Simulation summary

## rutile TiO2 codoped with 1 Er_Ti and 1 Ta_Ti per 16 f.u., most stable ordering identified (Cm), optimized at zero stress, undistorted rutile axes labeled so that a ≤ b
PBEsol on r²SCAN+rVV10 geometries results
remark: not checked against measurements; the rutile cell can't hold a distortion that may lower it
⟨Z*aa⟩ of Ta: 7.42 e
bb component of the Born effective charge tensor averaged over Ta sites: 7.42 e
avg. Ta Born effective charge (BEC, cc component): 8.63 e
⟨Z*aa⟩ of O: -3.06 e
bb component of the Born effective charge tensor averaged over O sites: -3.06 e
avg. O Born effective charge (BEC, cc component): -3.66 e